Calculated properties

ZnCl2, atomically thin sheet by SCAN (remark: doubtful) -> lowest zone-center optical phonon frequency (negative if imaginary) 128.9 1/cm